r²SCAN+rVV10 gives the etch step (*N)2(*NH)SiF + HF(g) + NH3(g) → (*N)(*NH)SiF2 + *NH + NH3(g) (HF breaking the Si-N back bond (to *N), with NH3 as the proton's relay) on (0001)-oriented β-Si<sub>3</sub>N<sub>4</sub> covered by OH and NH species at respective areal densities of 6.0 and 6.0 per nm² (periodic slab with a lateral area of 1.50 nm²) (remark: the surface is metastable, as it has a lower form) an interatomic distance between the newly bonded Si and F atoms in the product of 1.60 Å and an interatomic distance between the newly bonded N and H atoms in the product of 1.02 Å. r²SCAN+rVV10 predicts that the etch step (*Si)3Si• + CF4(g) → (*Si)3SiF + CF3(g) (the dangling bond taking F from CF4) on H-terminated Si(111) (one H per surface Si atom) (periodic slab with a lateral area of 1.15 nm²) has an interatomic distance between the newly bonded Si and F atoms in the product of 1.62 Å. r²SCAN+rVV10 gives the etch step (*O)2SiF2 + HF(g) → (*O)SiF3 + *OH (HF breaking the Si-O back bond; once the site has reacted with 1 HF) on amorphous SiO<sub>2</sub> surface with 4.1 OH nm⁻² (initial first coordination shell of one Si: F at 1.57, 1.58 Å and O at 1.59, 1.61 Å, in-plane cell area 1.45 nm²) (remark: one patch of a glass that a learned potential made; one site of one small amorphous model; the surface is metastable, as it has a lower form) a new silicon–fluorine bond length in the product of 1.57 Å and a new oxygen–hydrogen bond length in the product of 0.97 Å.